r2SCAN+rVV10 predicts that Tl2Pb6Te7 [Fm-3m] has an atomic volume of 35 Å^3/atom. r2SCAN+U predicts that NiPoF$_{6}$ [R$\bar{3}$, rhombohedral] has a net magnetization of 0.0 Bohr magnetons per atom.